formula; symmetry; case; theory; result; measured
FeSi2 (iron disilicide); No. 64; -; DFT-r2SCAN; "density ρ 5.08 g/cm³; E_compound − E_competing phases -98 meV per atom; cohesive energy 4.95 eV atom⁻¹"; density 4.74 g/cm³
BaY2NiO5; No. 71; -; r2SCAN+U; "shear modulus 76 GPa; E-modulus 195 GPa"; -
Ga2Te3 (digallium tritelluride); No. 9; (021)-oriented surface; r2SCAN+rVV10; surface energy γ 0.49 J m⁻²; -
CoGa2O4; Fd-3m; -; DFT-r2SCAN; "density ρ 6.01 g/cm³; E_compound − E_competing phases -9 meV per atom; cohesive energy 4.95 eV atom⁻¹"; -
Ti6TlSb; Pm-3; -; DFT-r2SCAN; formation energy from the elements -0.25 eV atom⁻¹; -
hexagonal Mn3Sn; P63/mmc; -; DFT-r2SCAN; total magnetic moment per atom 0.00 μ_B/atom; -
antiperovskite Na3OI; -; -; DFT-r2SCAN; atomic volume 20.3 Å3/atom; -
Li(NH3)BH4 (lithium borohydride monoammoniate); No. 62; -; r2SCAN+rVV10; atomic volume 8.7 Å3/atom; -